r²SCAN+rVV10 on rescaled r²SCAN geometries predicts that a N interstitial (N$_{\mathrm{i}}$) in cubic niobium carbide (NbC) (space group No. 225) (N$_2$ partial pressure of 1 bar, provided no compound precipitates) (remark: not checked against measurements; the defect's cell may have distorted, which slightly raises its energy) has a log₁₀ c$_{eq}$ (dissolved N atoms per host atom, T = 100 °C) of -51.8, a log₁₀ c$_{eq}$ (dissolved N atoms per host atom, T = 400 °C) of -30.1 and a log₁₀ c$_{eq}$ (dissolved N atoms per host atom, T = 800 °C) of -20.0.
r²SCAN+rVV10 on rescaled r²SCAN geometries predicts that interstitial N in PtAl2 (space group Fm-3m) (under 1 bar each of NH3 and H2, if no compound forms) (remark: not checked against measurements; the lowest interstitial has a host atom off its site, which may take a high barrier to reach; in the undisturbed crystal it would dissolve less, bind to vacancies much more strongly and perhaps move faster) has a log₁₀ c$_{eq}$ (dissolved N atoms per host atom, T = 100 °C) of -9.3 and a log₁₀ c$_{eq}$ (dissolved N atoms per host atom, T = 400 °C) of -4.2.